Compound; Symmetry; Case; Functional; Remark; Formation energy [eV]; expt.
TiSn3O8; No. 65; neutral interstitial hydrogen atom (H_i), 24-atom cell, chemical potentials of the pure elements; DFT (LDA); doubtful: it includes the strain energy of another functional's geometry; 0.12; -
ZrSiTe; P4/nmm; neutral Si-on-Te antisite, 24-atom cell, from the pure elements; DFT-PBE; doubtful: it includes the strain energy of another functional's geometry; 1.07; -
ordered GaP0.5As0.5; No. 216; neutral phosphorus antisite on the gallium site (P_Ga) (next to 4 P), 32-atom cell, chemical potentials of the pure elements; DFT-PBEsol; -; 2.58; -
PbZnS2; P63mc; neutral Pb-on-S antisite (4-fold site), 32-atom cell, from the pure elements; rev-vdW-DF2; -; 2.81; -
Hf6O; No. 163; neutral native oxygen interstitial (O_i), in the hafnium-rich limit, using a cell of 42 atoms; DFT (r2SCAN); -; 0.62; -
Cd2SeTe; R3m; neutral Cd vacancy (next to 1 Se and 3 Te), 28-atom cell, from the pure elements; PET-OMat-S+D3(BJ) (machine-learned potential); -; 2.22; -
ordered Mg0.5Zn0.5O; No. 166; neutral zinc vacancy (V_Zn), -1.5% biaxial strain in the (0001) plane (cubic {111}), 28-atom supercell, referenced to the pure elements; DFT (LDA); doubtful: it includes the strain energy of another functional's geometry; 5.14; -
TiMoS3Te; P3m1; neutral Te-on-Mo antisite, 24-atom cell, from the pure elements; vdW-DF2; doubtful: it includes the strain energy of another functional's geometry; 5.81; -
2H-aluminium phosphide; -; neutral interstitial hydrogen atom (H_i), in the phosphorus-rich limit, using a cell of 36 atoms; DFT (LDA); doubtful: it includes the strain energy of another functional's geometry; 1.80; -
barium hexaboride; No. 166; neutral interstitial oxygen atom (O_i), +3% biaxial (111) strain, 28-atom supercell, Ba-rich conditions; DFT-PBE; doubtful: it includes the strain energy of another functional's geometry; -1.57; -
Tl3Cl2I; No. 187; neutral thallium vacancy (V_Tl) (7-fold site), 24-atom cell, chemical potentials of the pure elements; DFT-PBE; -; 1.90; -
platinum; -; neutral platinum vacancy (V_Pt), 27-atom cell, chemical potentials of the pure elements; DFT-PBEsol; doubtful; 0.91; Pt (fcc, Fm-3m): vacancy formation energy 1.49 eV (monovacancy, from mono- and divacancy analysis of self-diffusion)
ordered Sn0.5Si0.5C; No. 156; neutral tin vacancy (V_Sn) (site 2 of 3), 36-atom cell, chemical potentials of the pure elements; DFT-PBEsol; -; 5.92; -
4H-silicon carbide; -; neutral native carbon interstitial (C_i), in the silicon-rich limit, using a cell of 72 atoms; DFT (LDA); doubtful: it includes the strain energy of another functional's geometry; 7.00; -
SnSi5C6; No. 156; neutral native carbon interstitial (C_i), 48-atom cell, chemical potentials of the pure elements; DFT-PBEsol; -; 5.58; -
ordered Ta0.75Nb0.25Se2; No. 187; neutral tantalum vacancy (V_Ta) (site 2 of 2), 36-atom cell, chemical potentials of the pure elements; DFT (LDA); doubtful: it includes the strain energy of another functional's geometry; 4.19; -
ScAl3O6; No. 146; neutral aluminum vacancy (V_Al) (site 3 of 3), 40-atom cell, chemical potentials of the pure elements; DFT (LDA); doubtful: it includes the strain energy of another functional's geometry; 12.47; -
WGeSi; Amm2; neutral Ge vacancy (next to 2 Ge, 3 Si and 5 W), 24-atom cell, from the pure elements; DFT-PBEsol; -; 1.93; -
CdZnSSe; Pmc21; neutral Zn vacancy, 32-atom cell, from the pure elements; DFT-PBEsol; -; 3.53; -
ordered CdS0.75Se0.25; No. 156; neutral sulfur vacancy (V_S) (site 3 of 3), 32-atom cell, chemical potentials of the pure elements; DFT (LDA); -; 2.82; -
MgCdSe2; R3m; neutral Cd-on-Mg antisite, 28-atom cell, from the pure elements; PET-OMat-S (machine-learned potential); -; 1.25; -
Si4CGe3; No. 38; neutral interstitial hydrogen atom (H_i), 32-atom cell, chemical potentials of the pure elements; PET-MAD-S 1.6 (machine-learned potential); -; -0.73; -
ordered Zr0.5Hf0.5O2; No. 115; neutral hafnium vacancy (V_Hf), 24-atom cell, chemical potentials of the pure elements; DFT-PBEsol; -; 16.61; -
Hf2Ti3CN4; No. 160; neutral nitrogen antisite on the carbon site (N_C), 40-atom cell, chemical potentials of the pure elements; DFT (r2SCAN); -; -1.81; -